First-principles data

- slab model of the orthorhombic Pca21 Hf0.5Zr0.5O2 (111) surface (free-standing, 5 cation layers), polarized along c, alternating planes of hafnium and zirconium, 4 oxygen per 45 Å² of each face exchanged one-to-one for NH: r2SCAN+rVV10 (remark: not checked against measurements) mean d(M–N_4c) at the P⁻ surface 2.16 angstrom, mean net atomic charge from Bader analysis for nitrogen bonded to 4 cations on the face at the negative end of the polarisation -1.65 e, average bond length of NH coordinated to 3 cations on the negatively polarized surface 2.26 angstrom, mean net charge from Bader analysis of NH with 3 cation neighbours on the polarisation's negative face -1.23 e, average bond length of NH2 coordinated to 2 cations on the negatively polarized surface 2.32 angstrom, mean net charge from Bader analysis of NH2 with 2 cation neighbours on the polarisation's negative face -0.65 e
- a free-standing (001) film of 6 cation layers cut from monoclinic (P21/c) ZrO2, with 2 × (O replaced by NH) on each face per 27 Å² cell: r2SCAN+rVV10 (remark: not checked against measurements) mean bond distance from surface N to its 4 nearest-neighbor cations 2.20 angstrom, average Bader charge of 4-fold coordinated surface N -1.71 e, average M–NH2 bond length for surface NH2 coordinated to 2 cations 2.36 angstrom, average Bader charge per surface NH2 group with 2 cation neighbors -0.69 e, mean bond distance from surface O to its 2 nearest-neighbor cations 2.03 angstrom, average Bader charge of 2-fold coordinated surface O -1.29 e